Computed values

Q: What does PBE give for a (110)-oriented surface of MoGeSi in I4mm, no. 107 (6.9 Å film)?
A: The theoretical E_g is 0.00 eV.

Q: What does PBEsol give for AlCuNiAg in P4mm, no. 99?
A: The atomic volume is 13.0 A^3/atom.

Q: What does vdW-DF-cx give for TiCsF3 in Pm-3m, no. 221?
A: The max. atomic spin moment m_s is 1.724 μ_B.

Q: What does PBE+D3(BJ) give for B9GeAl2Sb12 in P3m1, no. 156 (middle pair) (remark: doubtful: the cells may differ in a second way, such as a distortion that only some of them made, so their differences needn't come from the stated change)?
A: The mean density of states in a window of roughly ±0.4 eV centred on E_F is 0.167 states/eV per atom.